DFT results

* CoH(PF3)4 adsorbed on the PF3-precovered (1.9 nm⁻²), Al/Co-terminated CoAl(110) surface, A = 1.6 nm²: rev-vdW-DF2 maximum Co-P bond length within the adsorbate 2.08 Å, maximum F-P bond length within the adsorbate 1.58 Å, intramolecular Co–H bond length of the adsorbed species 1.50 Å